Calculated properties

amorphous InGaZnO4 cooled from the melt at 3 K/ps, O atom (neighbours Ga at 1.81 Å (which has 4 O), Zn at 1.97 Å (4 O), Zn at 2.04 Å (5 O)), melt-quench model no. 6, without defects, 1 eV smearing, energy calibration from the experimental ZnO peak position | LAK with a full core hole on r²SCAN geometries (remark: such values missed their lab check; a learned potential made the glass) | oxygen K-edge photoabsorption onset (defined by σ reaching 0.25 Mb) 531.62 eV | centre of gravity of the oxygen K-edge X-ray absorption spectrum over 528–548 eV 538.30 eV | O K-edge XAS peak position (1st of 2 peaks) 533.2 eV | position of the 2nd of 2 oxygen K-edge absorption peaks 541.1 eV